Q: What does RPBE give for an O guest atom in an interstitial hole of the asymmetric 22° (10 -9 -1 7)/(5 -11 6 7) grain boundary of A3 (hcp) Ru (site ranked 26 of 136 from the most stable by a learned potential, 0.84 solute atoms per nm²) (remark: not checked against measurements; the solute changed the boundary's structure)?
A: The binding energy relative to the solute's most stable bulk Ru site, negative when bound is -1.91 eV.